Relaxed structures from a DFT study of these cases:
- a 2-atom Zn cluster on bare Ge(100), with buckled dimers (p(2×2))
- a single Zn adatom on bare Ge(100), with buckled dimers (p(2×2))
- a 3-atom Zn cluster on bare Ge(100), with buckled dimers (p(2×2))
- a 4-atom Zn cluster on bare Ge(100), with buckled dimers (p(2×2))
- a 5-atom Zn cluster on bare Ge(100), with buckled dimers (p(2×2))
- a 6-atom Zn cluster on bare Ge(100), with buckled dimers (p(2×2))

They can include metastable forms and reference structures, such as a clean host or a free molecule. Learned potentials proposed many of the starting structures, and made any amorphous part.

A slab (Ge56H16Zn), relaxed in r2SCAN+rVV10 with the first 32 atoms held:
73
Lattice="11.3135 0 0 0 11.3135 0 0 0 28.2" pbc="T T F"
H 3.683 0.842 2.007
H 9.322 0.855 2
H 4.815 1.974 2.007
H 10.459 1.992 2
H 0.855 3.665 2
H 6.499 3.683 2.007
H 1.992 4.802 2
H 7.63 4.815 2.007
H 3.665 6.512 2
H 9.34 6.499 2.007
H 4.802 7.648 2
H 10.472 7.63 2.007
H 0.842 9.34 2.007
H 6.512 9.322 2
H 1.974 10.472 2.007
H 7.648 10.459 2
Ge 2.828 0 2.938
Ge 8.485 0 2.938
Ge 0 2.828 2.938
Ge 5.657 2.828 2.938
Ge 2.828 5.657 2.938
Ge 8.485 5.657 2.938
Ge 0 8.485 2.938
Ge 5.657 8.485 2.938
Ge 1.414 1.414 4.352
Ge 7.071 1.414 4.352
Ge 4.243 4.242 4.352
Ge 9.899 4.242 4.352
Ge 1.414 7.071 4.352
Ge 7.071 7.071 4.352
Ge 4.243 9.899 4.352
Ge 9.899 9.899 4.352
Ge 0.035 5.641 5.749
Ge 5.657 0.008 5.765
Ge 11.299 0.008 5.76
Ge 8.524 2.777 5.752
Ge 2.791 2.869 5.766
Ge 5.646 5.665 5.761
Ge 2.858 8.441 5.758
Ge 8.443 8.528 5.757
Ge 9.903 7.084 7.047
Ge 4.226 1.455 7.118
Ge 7.078 4.194 7.071
Ge 1.422 9.878 7.091
Ge 7.047 9.93 7.248
Ge 9.919 1.394 7.26
Ge 1.412 4.268 7.272
Ge 4.243 7.049 7.253
Ge 8.535 5.614 8.378
Ge 5.625 2.884 8.524
Ge 11.271 8.493 8.482
Ge 2.824 11.303 8.479
Ge 8.438 0.043 8.718
Ge 0.002 2.832 8.709
Ge 5.633 8.504 8.676
Ge 2.842 5.659 8.756
Ge 7.161 6.968 9.82
Ge 9.714 4.168 10.042
Ge 1.572 1.466 10.059
Ge 7.094 1.615 10.086
Ge 4.256 4.149 10.144
Ge 1.441 7.248 10.057
Ge 9.876 9.844 10.066
Ge 4.099 9.874 10.074
Ge 4.959 0.721 10.831
Ge 10.649 6.277 10.791
Ge 0.722 10.652 10.884
Ge 6.266 5.136 11.233
Ge 8.874 7.954 11.351
Ge 3.273 2.396 11.67
Ge 8.052 3.295 11.72
Ge 2.392 8.926 11.689
Zn 7.148 6.806 12.774

A slab (Ge56H16Zn), relaxed in r2SCAN+rVV10 with the first 32 atoms held:
73
Lattice="11.3135 0 0 0 11.3135 0 0 0 28.2" pbc="T T F"
H 3.683 0.842 2.007
H 9.322 0.855 2
H 4.815 1.974 2.007
H 10.459 1.992 2
H 0.855 3.665 2
H 6.499 3.683 2.007
H 1.992 4.802 2
H 7.63 4.815 2.007
H 3.665 6.512 2
H 9.34 6.499 2.007
H 4.802 7.648 2
H 10.472 7.63 2.007
H 0.842 9.34 2.007
H 6.512 9.322 2
H 1.974 10.472 2.007
H 7.648 10.459 2
Ge 2.828 0 2.938
Ge 8.485 0 2.938
Ge 0 2.828 2.938
Ge 5.657 2.828 2.938
Ge 2.828 5.657 2.938
Ge 8.485 5.657 2.938
Ge 0 8.485 2.938
Ge 5.657 8.485 2.938
Ge 1.414 1.414 4.352
Ge 7.071 1.414 4.352
Ge 4.243 4.242 4.352
Ge 9.899 4.242 4.352
Ge 1.414 7.071 4.352
Ge 7.071 7.071 4.352
Ge 4.243 9.899 4.352
Ge 9.899 9.899 4.352
Ge 2.782 2.874 5.748
Ge 11.304 0.004 5.761
Ge 8.516 2.787 5.765
Ge 0.003 5.654 5.76
Ge 5.653 5.666 5.761
Ge 2.87 8.454 5.764
Ge 8.443 8.527 5.759
Ge 5.679 11.291 5.755
Ge 4.229 1.428 7.045
Ge 7.101 4.239 7.103
Ge 9.871 7.099 7.088
Ge 1.418 9.869 7.103
Ge 1.394 4.262 7.246
Ge 9.885 1.361 7.254
Ge 4.296 7.085 7.254
Ge 7.057 9.913 7.274
Ge 2.85 0.012 8.439
Ge 5.645 2.807 8.439
Ge 8.513 5.65 8.493
Ge 0.006 8.457 8.493
Ge 11.266 2.822 8.656
Ge 2.834 5.704 8.656
Ge 5.705 8.487 8.772
Ge 8.483 11.265 8.772
Ge 1.485 1.41 9.957
Ge 4.246 4.171 9.957
Ge 9.803 4.251 10.011
Ge 1.406 7.166 10.011
Ge 7.077 1.581 10.074
Ge 7.308 7.108 10.139
Ge 9.862 9.662 10.139
Ge 4.075 9.893 10.074
Ge 6.404 4.958 10.814
Ge 0.698 10.566 10.814
Ge 4.951 0.705 10.981
Ge 11.013 5.956 11.312
Ge 3.11 2.546 11.452
Ge 8.093 3.284 11.606
Ge 2.373 8.877 11.606
Ge 9.092 7.877 11.827
Zn 1.357 4.299 12.126

A slab (Ge56H16Zn), relaxed in PBEsol with the first 32 atoms held:
73
Lattice="11.3135 0 0 0 11.3135 0 0 0 28.2" pbc="T T F"
H 3.683 0.842 2.007
H 9.322 0.855 2
H 4.815 1.974 2.007
H 10.459 1.992 2
H 0.855 3.665 2
H 6.499 3.683 2.007
H 1.992 4.802 2
H 7.63 4.815 2.007
H 3.665 6.512 2
H 9.34 6.499 2.007
H 4.802 7.648 2
H 10.472 7.63 2.007
H 0.842 9.34 2.007
H 6.512 9.322 2
H 1.974 10.472 2.007
H 7.648 10.459 2
Ge 2.828 0 2.938
Ge 8.485 0 2.938
Ge 0 2.828 2.938
Ge 5.657 2.828 2.938
Ge 2.828 5.657 2.938
Ge 8.485 5.657 2.938
Ge 0 8.485 2.938
Ge 5.657 8.485 2.938
Ge 1.414 1.414 4.352
Ge 7.071 1.414 4.352
Ge 4.243 4.242 4.352
Ge 9.899 4.242 4.352
Ge 1.414 7.071 4.352
Ge 7.071 7.071 4.352
Ge 4.243 9.899 4.352
Ge 9.899 9.899 4.352
Ge 11.303 0.004 5.762
Ge 8.52 2.785 5.772
Ge 2.78 2.877 5.753
Ge 5.656 5.661 5.768
Ge 11.312 5.653 5.765
Ge 2.871 8.454 5.772
Ge 8.44 8.53 5.764
Ge 5.676 11.293 5.758
Ge 4.212 1.414 7.056
Ge 7.084 4.213 7.123
Ge 9.851 7.082 7.101
Ge 1.401 9.86 7.112
Ge 9.889 1.357 7.264
Ge 1.393 4.266 7.255
Ge 4.303 7.087 7.262
Ge 7.056 9.919 7.281
Ge 5.625 2.782 8.472
Ge 8.492 5.634 8.524
Ge 11.303 8.444 8.504
Ge 2.831 11.311 8.458
Ge 11.276 2.82 8.669
Ge 2.842 5.703 8.664
Ge 5.711 8.493 8.785
Ge 8.486 11.266 8.784
Ge 1.517 1.448 9.992
Ge 4.258 4.184 9.979
Ge 9.805 4.237 10.031
Ge 1.435 7.188 10.018
Ge 7.107 1.596 10.103
Ge 4.078 9.901 10.084
Ge 7.337 7.157 10.174
Ge 9.878 9.674 10.151
Ge 6.439 4.982 10.793
Ge 0.738 10.579 10.794
Ge 4.965 0.727 10.98
Ge 11.011 5.984 11.287
Ge 3.144 2.566 11.511
Ge 8.101 3.303 11.648
Ge 2.387 8.886 11.638
Ge 9.133 7.895 11.854
Zn 1.353 4.315 12.104

A slab (Ge56H16Zn), relaxed in rev-vdW-DF2 with the first 32 atoms held:
73
Lattice="11.3135 0 0 0 11.3135 0 0 0 28.2" pbc="T T F"
H 3.683 0.842 2.007
H 9.322 0.855 2
H 4.815 1.974 2.007
H 10.459 1.992 2
H 0.855 3.665 2
H 6.499 3.683 2.007
H 1.992 4.802 2
H 7.63 4.815 2.007
H 3.665 6.512 2
H 9.34 6.499 2.007
H 4.802 7.648 2
H 10.472 7.63 2.007
H 0.842 9.34 2.007
H 6.512 9.322 2
H 1.974 10.472 2.007
H 7.648 10.459 2
Ge 2.828 0 2.938
Ge 8.485 0 2.938
Ge 0 2.828 2.938
Ge 5.657 2.828 2.938
Ge 2.828 5.657 2.938
Ge 8.485 5.657 2.938
Ge 0 8.485 2.938
Ge 5.657 8.485 2.938
Ge 1.414 1.414 4.352
Ge 7.071 1.414 4.352
Ge 4.243 4.242 4.352
Ge 9.899 4.242 4.352
Ge 1.414 7.071 4.352
Ge 7.071 7.071 4.352
Ge 4.243 9.899 4.352
Ge 9.899 9.899 4.352
Ge 11.308 0.002 5.792
Ge 8.515 2.788 5.803
Ge 2.783 2.873 5.788
Ge 0.001 5.655 5.796
Ge 5.654 5.662 5.792
Ge 2.868 8.454 5.803
Ge 8.444 8.526 5.796
Ge 5.676 11.294 5.789
Ge 4.231 1.426 7.127
Ge 7.095 4.239 7.18
Ge 9.872 7.098 7.165
Ge 1.418 9.875 7.18
Ge 9.892 1.359 7.314
Ge 1.393 4.264 7.311
Ge 4.297 7.079 7.313
Ge 7.054 9.916 7.333
Ge 2.848 0.012 8.562
Ge 5.645 2.808 8.562
Ge 8.507 5.652 8.606
Ge 0.005 8.464 8.606
Ge 11.27 2.821 8.753
Ge 2.836 5.699 8.753
Ge 5.703 8.483 8.857
Ge 8.487 11.267 8.857
Ge 1.49 1.429 10.113
Ge 4.228 4.166 10.113
Ge 9.792 4.228 10.147
Ge 1.429 7.178 10.147
Ge 7.109 1.586 10.207
Ge 4.071 9.861 10.207
Ge 7.304 7.131 10.275
Ge 9.838 9.666 10.275
Ge 6.406 4.955 10.977
Ge 0.702 10.563 10.977
Ge 4.965 0.691 11.106
Ge 10.974 5.997 11.431
Ge 3.118 2.539 11.678
Ge 8.125 3.256 11.823
Ge 2.4 8.845 11.822
Ge 9.064 7.905 12.017
Zn 1.319 4.34 12.372

A slab (Ge56H16Zn2), relaxed in r2SCAN+rVV10 with the first 32 atoms held:
74
Lattice="11.3135 0 0 0 11.3135 0 0 0 28.2" pbc="T T F"
H 3.683 0.842 2.007
H 9.322 0.855 2
H 4.815 1.974 2.007
H 10.459 1.992 2
H 0.855 3.665 2
H 6.499 3.683 2.007
H 1.992 4.802 2
H 7.63 4.815 2.007
H 3.665 6.512 2
H 9.34 6.499 2.007
H 4.802 7.648 2
H 10.472 7.63 2.007
H 0.842 9.34 2.007
H 6.512 9.322 2
H 1.974 10.472 2.007
H 7.648 10.459 2
Ge 2.828 0 2.938
Ge 8.485 0 2.938
Ge 0 2.828 2.938
Ge 5.657 2.828 2.938
Ge 2.828 5.657 2.938
Ge 8.485 5.657 2.938
Ge 0 8.485 2.938
Ge 5.657 8.485 2.938
Ge 1.414 1.414 4.352
Ge 7.071 1.414 4.352
Ge 4.243 4.242 4.352
Ge 9.899 4.242 4.352
Ge 1.414 7.071 4.352
Ge 7.071 7.071 4.352
Ge 4.243 9.899 4.352
Ge 9.899 9.899 4.352
Ge 11.292 0.036 5.76
Ge 2.811 2.833 5.76
Ge 8.515 2.82 5.762
Ge 0.03 5.617 5.753
Ge 5.638 5.69 5.765
Ge 2.857 8.467 5.758
Ge 8.443 8.51 5.753
Ge 5.669 11.281 5.769
Ge 4.223 1.387 7.114
Ge 7.073 4.251 7.098
Ge 9.875 7.047 7.051
Ge 1.442 9.938 7.081
Ge 1.427 4.226 7.247
Ge 9.904 1.429 7.26
Ge 4.252 7.088 7.258
Ge 7.057 9.883 7.269
Ge 11.309 8.483 8.35
Ge 5.669 2.81 8.442
Ge 8.507 5.655 8.517
Ge 2.857 11.259 8.569
Ge 8.44 0.05 8.685
Ge 0.019 2.819 8.738
Ge 2.858 5.63 8.672
Ge 5.627 8.512 8.767
Ge 1.322 7.136 9.863
Ge 9.946 9.854 9.944
Ge 4.358 4.146 9.967
Ge 6.862 1.366 10.079
Ge 1.586 1.465 10.133
Ge 9.93 4.348 10.113
Ge 6.987 6.906 10.099
Ge 4.251 10.033 10.186
Ge 9.163 7.727 10.841
Ge 7.743 3.508 10.866
Ge 0.762 10.6 10.885
Ge 2.413 8.82 11.403
Ge 3.475 2.323 11.479
Ge 10.973 6.152 11.513
Ge 5.997 5.164 11.603
Ge 5.252 0.427 11.788
Zn 3.021 4.447 12.547
Zn 2.037 6.624 12.541

A slab (Ge56H16Zn2), relaxed in PBEsol with the first 32 atoms held:
74
Lattice="11.3135 0 0 0 11.3135 0 0 0 28.2" pbc="T T F"
H 3.683 0.842 2.007
H 9.322 0.855 2
H 4.815 1.974 2.007
H 10.459 1.992 2
H 0.855 3.665 2
H 6.499 3.683 2.007
H 1.992 4.802 2
H 7.63 4.815 2.007
H 3.665 6.512 2
H 9.34 6.499 2.007
H 4.802 7.648 2
H 10.472 7.63 2.007
H 0.842 9.34 2.007
H 6.512 9.322 2
H 1.974 10.472 2.007
H 7.648 10.459 2
Ge 2.828 0 2.938
Ge 8.485 0 2.938
Ge 0 2.828 2.938
Ge 5.657 2.828 2.938
Ge 2.828 5.657 2.938
Ge 8.485 5.657 2.938
Ge 0 8.485 2.938
Ge 5.657 8.485 2.938
Ge 1.414 1.414 4.352
Ge 7.071 1.414 4.352
Ge 4.243 4.242 4.352
Ge 9.899 4.242 4.352
Ge 1.414 7.071 4.352
Ge 7.071 7.071 4.352
Ge 4.243 9.899 4.352
Ge 9.899 9.899 4.352
Ge 11.292 0.037 5.765
Ge 2.806 2.835 5.763
Ge 8.519 2.817 5.765
Ge 0.027 5.618 5.758
Ge 5.638 5.689 5.772
Ge 2.858 8.467 5.764
Ge 8.444 8.51 5.76
Ge 5.665 11.281 5.776
Ge 4.206 1.381 7.125
Ge 7.079 4.246 7.107
Ge 9.869 7.037 7.068
Ge 1.442 9.938 7.095
Ge 9.907 1.429 7.271
Ge 1.421 4.224 7.253
Ge 4.255 7.09 7.269
Ge 7.055 9.882 7.278
Ge 5.683 2.786 8.441
Ge 11.307 8.481 8.365
Ge 8.498 5.653 8.547
Ge 2.842 11.26 8.609
Ge 8.439 0.049 8.692
Ge 2.857 5.627 8.674
Ge 0.015 2.824 8.756
Ge 5.633 8.513 8.785
Ge 4.375 4.146 9.949
Ge 1.329 7.131 9.876
Ge 9.956 9.864 9.958
Ge 6.858 1.356 10.095
Ge 9.93 4.352 10.146
Ge 6.992 6.907 10.129
Ge 1.597 1.504 10.179
Ge 4.264 10.036 10.212
Ge 9.197 7.718 10.849
Ge 7.728 3.514 10.879
Ge 0.788 10.611 10.873
Ge 2.421 8.819 11.415
Ge 3.521 2.34 11.496
Ge 11.007 6.141 11.544
Ge 5.973 5.161 11.625
Ge 5.26 0.43 11.818
Zn 3.177 4.509 12.538
Zn 2.067 6.632 12.552

A slab (Ge56H16Zn2), relaxed in rev-vdW-DF2 with the first 32 atoms held:
74
Lattice="11.3135 0 0 0 11.3135 0 0 0 28.2" pbc="T T F"
H 3.683 0.842 2.007
H 9.322 0.855 2
H 4.815 1.974 2.007
H 10.459 1.992 2
H 0.855 3.665 2
H 6.499 3.683 2.007
H 1.992 4.802 2
H 7.63 4.815 2.007
H 3.665 6.512 2
H 9.34 6.499 2.007
H 4.802 7.648 2
H 10.472 7.63 2.007
H 0.842 9.34 2.007
H 6.512 9.322 2
H 1.974 10.472 2.007
H 7.648 10.459 2
Ge 2.828 0 2.938
Ge 8.485 0 2.938
Ge 0 2.828 2.938
Ge 5.657 2.828 2.938
Ge 2.828 5.657 2.938
Ge 8.485 5.657 2.938
Ge 0 8.485 2.938
Ge 5.657 8.485 2.938
Ge 1.414 1.414 4.352
Ge 7.071 1.414 4.352
Ge 4.243 4.242 4.352
Ge 9.899 4.242 4.352
Ge 1.414 7.071 4.352
Ge 7.071 7.071 4.352
Ge 4.243 9.899 4.352
Ge 9.899 9.899 4.352
Ge 11.296 0.032 5.797
Ge 2.811 2.835 5.793
Ge 8.511 2.824 5.795
Ge 0.029 5.62 5.79
Ge 5.634 5.691 5.805
Ge 2.854 8.468 5.795
Ge 8.447 8.507 5.786
Ge 5.665 11.285 5.804
Ge 9.874 7.046 7.13
Ge 4.215 1.389 7.188
Ge 7.071 4.249 7.175
Ge 1.444 9.936 7.165
Ge 9.905 1.432 7.314
Ge 1.434 4.233 7.309
Ge 4.244 7.087 7.329
Ge 7.059 9.883 7.322
Ge 0.002 8.472 8.474
Ge 5.669 2.804 8.555
Ge 8.502 5.655 8.632
Ge 2.852 11.265 8.689
Ge 8.438 0.053 8.762
Ge 0.013 2.831 8.816
Ge 2.854 5.63 8.787
Ge 5.631 8.517 8.851
Ge 1.314 7.115 10.036
Ge 4.37 4.159 10.114
Ge 9.928 9.858 10.077
Ge 6.867 1.346 10.214
Ge 6.967 6.909 10.235
Ge 1.569 1.49 10.265
Ge 9.952 4.358 10.251
Ge 4.291 10.052 10.319
Ge 7.749 3.514 11.01
Ge 9.168 7.71 11.006
Ge 0.74 10.617 11.057
Ge 2.442 8.821 11.541
Ge 3.489 2.321 11.621
Ge 5.982 5.185 11.808
Ge 11.011 6.123 11.754
Ge 5.29 0.407 11.995
Zn 2.957 4.385 12.836
Zn 2.208 6.696 12.86

A slab (Ge56H16Zn3), relaxed in r2SCAN+rVV10 with the first 32 atoms held:
75
Lattice="11.3135 0 0 0 11.3135 0 0 0 28.2" pbc="T T F"
H 3.683 0.842 2.007
H 9.322 0.855 2
H 4.815 1.974 2.007
H 10.459 1.992 2
H 0.855 3.665 2
H 6.499 3.683 2.007
H 1.992 4.802 2
H 7.63 4.815 2.007
H 3.665 6.512 2
H 9.34 6.499 2.007
H 4.802 7.648 2
H 10.472 7.63 2.007
H 0.842 9.34 2.007
H 6.512 9.322 2
H 1.974 10.472 2.007
H 7.648 10.459 2
Ge 2.828 0 2.938
Ge 8.485 0 2.938
Ge 0 2.828 2.938
Ge 5.657 2.828 2.938
Ge 2.828 5.657 2.938
Ge 8.485 5.657 2.938
Ge 0 8.485 2.938
Ge 5.657 8.485 2.938
Ge 1.414 1.414 4.352
Ge 7.071 1.414 4.352
Ge 4.243 4.242 4.352
Ge 9.899 4.242 4.352
Ge 1.414 7.071 4.352
Ge 7.071 7.071 4.352
Ge 4.243 9.899 4.352
Ge 9.899 9.899 4.352
Ge 5.639 5.67 5.746
Ge 2.845 8.463 5.747
Ge 11.275 0.023 5.761
Ge 2.807 2.85 5.765
Ge 8.512 2.786 5.762
Ge 0.019 5.638 5.765
Ge 8.472 8.517 5.765
Ge 5.685 11.305 5.765
Ge 4.246 1.424 7.111
Ge 7.051 4.211 7.076
Ge 9.906 7.077 7.109
Ge 1.386 9.877 7.077
Ge 4.246 7.07 7.211
Ge 9.888 1.398 7.282
Ge 1.383 4.212 7.257
Ge 7.128 9.959 7.252
Ge 2.79 0 8.426
Ge 8.489 5.613 8.424
Ge 5.688 2.796 8.527
Ge 11.278 8.516 8.524
Ge 2.815 5.643 8.648
Ge 5.685 8.515 8.586
Ge 8.516 0.03 8.827
Ge 11.291 2.801 8.754
Ge 7.145 7.023 9.86
Ge 4.193 9.969 9.87
Ge 4.366 4.309 10.022
Ge 1.476 7.193 10.013
Ge 1.357 1.175 10.086
Ge 9.662 4.18 10.086
Ge 7.104 1.633 10.169
Ge 10.119 9.931 10.17
Ge 3.448 2.186 10.831
Ge 10.672 6.271 10.826
Ge 5.202 0.5 11.291
Ge 8.989 8.026 11.29
Ge 2.584 8.885 11.448
Ge 6.066 5.42 11.45
Ge 7.95 3.412 11.825
Ge 0.586 10.776 11.826
Zn 4.486 7.328 12.146
Zn 6.944 8.005 12.55
Zn 5.249 9.777 12.561

A slab (Ge56H16Zn3), relaxed in r2SCAN+rVV10 with the first 32 atoms held:
75
Lattice="11.3135 0 0 0 11.3135 0 0 0 28.2" pbc="T T F"
H 3.683 0.842 2.007
H 9.322 0.855 2
H 4.815 1.974 2.007
H 10.459 1.992 2
H 0.855 3.665 2
H 6.499 3.683 2.007
H 1.992 4.802 2
H 7.63 4.815 2.007
H 3.665 6.512 2
H 9.34 6.499 2.007
H 4.802 7.648 2
H 10.472 7.63 2.007
H 0.842 9.34 2.007
H 6.512 9.322 2
H 1.974 10.472 2.007
H 7.648 10.459 2
Ge 2.828 0 2.938
Ge 8.485 0 2.938
Ge 0 2.828 2.938
Ge 5.657 2.828 2.938
Ge 2.828 5.657 2.938
Ge 8.485 5.657 2.938
Ge 0 8.485 2.938
Ge 5.657 8.485 2.938
Ge 1.414 1.414 4.352
Ge 7.071 1.414 4.352
Ge 4.243 4.242 4.352
Ge 9.899 4.242 4.352
Ge 1.414 7.071 4.352
Ge 7.071 7.071 4.352
Ge 4.243 9.899 4.352
Ge 9.899 9.899 4.352
Ge 11.3 0.018 5.747
Ge 8.507 2.811 5.747
Ge 2.806 2.85 5.764
Ge 0.018 5.638 5.764
Ge 5.632 5.696 5.76
Ge 2.871 8.457 5.76
Ge 8.454 8.497 5.765
Ge 5.666 11.285 5.765
Ge 4.231 1.409 7.11
Ge 7.089 4.269 7.074
Ge 9.891 7.062 7.11
Ge 1.444 9.914 7.074
Ge 9.9 1.412 7.212
Ge 1.444 4.275 7.255
Ge 4.257 7.082 7.282
Ge 7.012 9.842 7.252
Ge 5.653 2.867 8.425
Ge 0.038 8.481 8.426
Ge 8.45 5.687 8.521
Ge 2.859 11.278 8.521
Ge 0.015 2.843 8.646
Ge 8.456 11.284 8.588
Ge 2.852 5.68 8.753
Ge 5.627 8.455 8.826
Ge 7.004 1.469 9.867
Ge 9.955 9.833 9.867
Ge 1.355 1.29 10.011
Ge 9.776 4.182 10.012
Ge 4.48 4.303 10.088
Ge 1.474 7.308 10.088
Ge 7.041 6.852 10.168
Ge 4.024 9.869 10.168
Ge 3.47 2.216 10.829
Ge 10.701 6.298 10.829
Ge 5.157 0.462 11.28
Ge 8.947 7.985 11.28
Ge 8.087 3.07 11.452
Ge 0.242 10.917 11.452
Ge 6.193 5.075 11.826
Ge 2.246 9.022 11.825
Zn 9.641 1.154 12.148
Zn 7.177 0.426 12.577
Zn 8.906 10.004 12.577

A slab (Ge56H16Zn3), relaxed in r2SCAN+rVV10 with the first 32 atoms held:
75
Lattice="11.3135 0 0 0 11.3135 0 0 0 28.2" pbc="T T F"
H 3.683 0.842 2.007
H 9.322 0.855 2
H 4.815 1.974 2.007
H 10.459 1.992 2
H 0.855 3.665 2
H 6.499 3.683 2.007
H 1.992 4.802 2
H 7.63 4.815 2.007
H 3.665 6.512 2
H 9.34 6.499 2.007
H 4.802 7.648 2
H 10.472 7.63 2.007
H 0.842 9.34 2.007
H 6.512 9.322 2
H 1.974 10.472 2.007
H 7.648 10.459 2
Ge 2.828 0 2.938
Ge 8.485 0 2.938
Ge 0 2.828 2.938
Ge 5.657 2.828 2.938
Ge 2.828 5.657 2.938
Ge 8.485 5.657 2.938
Ge 0 8.485 2.938
Ge 5.657 8.485 2.938
Ge 1.414 1.414 4.352
Ge 7.071 1.414 4.352
Ge 4.243 4.242 4.352
Ge 9.899 4.242 4.352
Ge 1.414 7.071 4.352
Ge 7.071 7.071 4.352
Ge 4.243 9.899 4.352
Ge 9.899 9.899 4.352
Ge 2.882 8.449 5.748
Ge 8.432 8.52 5.749
Ge 11.297 0.039 5.752
Ge 8.522 2.805 5.768
Ge 2.792 2.851 5.768
Ge 0.017 5.618 5.752
Ge 5.662 5.66 5.764
Ge 5.652 11.309 5.765
Ge 9.855 7.05 7.034
Ge 1.458 9.92 7.033
Ge 4.209 1.413 7.127
Ge 7.104 4.243 7.127
Ge 9.919 1.43 7.273
Ge 1.394 4.227 7.273
Ge 4.269 7.047 7.252
Ge 7.044 9.923 7.252
Ge 0 8.485 8.27
Ge 5.657 2.828 8.483
Ge 8.527 5.658 8.528
Ge 2.787 11.311 8.527
Ge 8.47 0.015 8.69
Ge 2.843 5.641 8.69
Ge 5.657 8.485 8.724
Ge 0 2.828 8.796
Ge 1.293 7.176 9.809
Ge 10.021 9.795 9.809
Ge 1.539 1.387 10.132
Ge 7.104 1.563 10.076
Ge 4.209 4.093 10.076
Ge 9.775 4.269 10.132
Ge 7.183 7.078 10.097
Ge 4.13 9.891 10.097
Ge 4.953 0.737 10.892
Ge 6.361 4.919 10.892
Ge 10.867 6.2 11.264
Ge 9.116 8.04 11.318
Ge 2.199 8.93 11.32
Ge 0.447 10.77 11.265
Ge 3.244 2.404 11.69
Ge 8.069 3.252 11.69
Zn 1.212 7.2 12.792
Zn 10.103 9.768 12.793
Zn 11.307 8.477 14.592

A slab (Ge56H16Zn3), relaxed in PBEsol with the first 32 atoms held:
75
Lattice="11.3135 0 0 0 11.3135 0 0 0 28.2" pbc="T T F"
H 3.683 0.842 2.007
H 9.322 0.855 2
H 4.815 1.974 2.007
H 10.459 1.992 2
H 0.855 3.665 2
H 6.499 3.683 2.007
H 1.992 4.802 2
H 7.63 4.815 2.007
H 3.665 6.512 2
H 9.34 6.499 2.007
H 4.802 7.648 2
H 10.472 7.63 2.007
H 0.842 9.34 2.007
H 6.512 9.322 2
H 1.974 10.472 2.007
H 7.648 10.459 2
Ge 2.828 0 2.938
Ge 8.485 0 2.938
Ge 0 2.828 2.938
Ge 5.657 2.828 2.938
Ge 2.828 5.657 2.938
Ge 8.485 5.657 2.938
Ge 0 8.485 2.938
Ge 5.657 8.485 2.938
Ge 1.414 1.414 4.352
Ge 7.071 1.414 4.352
Ge 4.243 4.242 4.352
Ge 9.899 4.242 4.352
Ge 1.414 7.071 4.352
Ge 7.071 7.071 4.352
Ge 4.243 9.899 4.352
Ge 9.899 9.899 4.352
Ge 5.637 5.669 5.748
Ge 2.846 8.46 5.749
Ge 11.278 0.018 5.77
Ge 8.51 2.788 5.77
Ge 2.809 2.852 5.773
Ge 0.022 5.639 5.772
Ge 8.473 8.519 5.771
Ge 5.685 11.307 5.772
Ge 4.235 1.413 7.128
Ge 7.026 4.198 7.089
Ge 9.896 7.067 7.121
Ge 1.375 9.851 7.092
Ge 4.245 7.068 7.213
Ge 9.89 1.397 7.288
Ge 1.382 4.212 7.27
Ge 7.132 9.966 7.261
Ge 8.476 5.599 8.432
Ge 2.77 11.303 8.442
Ge 5.672 2.783 8.565
Ge 5.683 8.515 8.586
Ge 11.267 8.494 8.566
Ge 2.821 5.646 8.661
Ge 8.522 0.037 8.842
Ge 11.289 2.801 8.765
Ge 7.158 7.046 9.865
Ge 4.214 9.983 9.879
Ge 1.355 1.175 10.104
Ge 9.663 4.185 10.094
Ge 4.377 4.333 10.057
Ge 1.517 7.207 10.057
Ge 7.137 1.656 10.198
Ge 10.136 9.96 10.198
Ge 3.467 2.188 10.82
Ge 10.678 6.301 10.798
Ge 5.226 0.511 11.306
Ge 8.992 8.045 11.304
Ge 6.102 5.438 11.471
Ge 2.607 8.924 11.487
Ge 7.958 3.448 11.856
Ge 0.609 10.782 11.859
Zn 4.486 7.317 12.125
Zn 5.217 9.76 12.55
Zn 6.931 7.993 12.555

A slab (Ge56H16Zn3), relaxed in rev-vdW-DF2 with the first 32 atoms held:
75
Lattice="11.3135 0 0 0 11.3135 0 0 0 28.2" pbc="T T F"
H 3.683 0.842 2.007
H 9.322 0.855 2
H 4.815 1.974 2.007
H 10.459 1.992 2
H 0.855 3.665 2
H 6.499 3.683 2.007
H 1.992 4.802 2
H 7.63 4.815 2.007
H 3.665 6.512 2
H 9.34 6.499 2.007
H 4.802 7.648 2
H 10.472 7.63 2.007
H 0.842 9.34 2.007
H 6.512 9.322 2
H 1.974 10.472 2.007
H 7.648 10.459 2
Ge 2.828 0 2.938
Ge 8.485 0 2.938
Ge 0 2.828 2.938
Ge 5.657 2.828 2.938
Ge 2.828 5.657 2.938
Ge 8.485 5.657 2.938
Ge 0 8.485 2.938
Ge 5.657 8.485 2.938
Ge 1.414 1.414 4.352
Ge 7.071 1.414 4.352
Ge 4.243 4.242 4.352
Ge 9.899 4.242 4.352
Ge 1.414 7.071 4.352
Ge 7.071 7.071 4.352
Ge 4.243 9.899 4.352
Ge 9.899 9.899 4.352
Ge 11.279 0.018 5.795
Ge 2.812 2.846 5.801
Ge 8.509 2.788 5.795
Ge 0.018 5.641 5.801
Ge 5.639 5.67 5.779
Ge 2.846 8.462 5.78
Ge 8.474 8.514 5.804
Ge 5.684 11.304 5.804
Ge 7.04 4.206 7.145
Ge 1.385 9.867 7.148
Ge 4.242 1.417 7.192
Ge 9.902 7.071 7.19
Ge 9.888 1.396 7.334
Ge 1.387 4.214 7.314
Ge 4.255 7.077 7.271
Ge 7.127 9.956 7.321
Ge 8.478 5.603 8.533
Ge 2.785 11.301 8.541
Ge 5.684 2.792 8.645
Ge 11.281 8.508 8.645
Ge 2.827 5.65 8.728
Ge 5.686 8.514 8.697
Ge 11.291 2.801 8.83
Ge 8.52 0.032 8.915
Ge 7.138 7.017 10.011
Ge 4.197 9.962 10.026
Ge 1.329 1.172 10.211
Ge 9.665 4.156 10.207
Ge 4.377 4.343 10.158
Ge 1.522 7.203 10.154
Ge 7.141 1.645 10.304
Ge 10.132 9.963 10.304
Ge 3.431 2.212 10.962
Ge 10.707 6.256 10.959
Ge 5.209 0.507 11.424
Ge 8.994 8.025 11.413
Ge 6.086 5.422 11.644
Ge 2.596 8.902 11.65
Ge 7.992 3.391 12.016
Ge 0.567 10.808 12.018
Zn 4.516 7.343 12.375
Zn 7.056 8.106 12.891
Zn 5.324 9.88 12.897
